gaseous SiF3(Me-amd) (name: (N,N'-dimethylacetamidinato)trifluorosilane) was studied in ωB97M-V//ωB97X-D3(BJ) (remark: not checked against measurements), where its vertical ionisation energy (VIE) equals 8.88 eV and its AIE equals 8.50 eV.